{"compound": "Sn5C3", "space_group": "P-43m", "method": "r2SCAN+D3(BJ)", "electronic density of states near the Fermi level (within about 0.2 eV) [states/eV per atom]": 0.169}
{"compound": "AlZnPS", "space_group": "R3m, rhombohedral", "method": "PBEsol", "formation energy from the elements [eV per atom]": -0.7}
{"compound": "Mo4SSeTe6", "system": "freestanding sheet, -3% biaxial strain in its plane", "method": "r2SCAN", "electronic density of states near the Fermi level (within about 0.2 eV) [states/eV per atom]": 0.270}
{"compound": "MoTi3Si3Ge", "space_group": "Pm, monoclinic", "method": "PBE", "electronic density of states near the Fermi level (within about 0.2 eV) [states/eV per atom]": 0.633}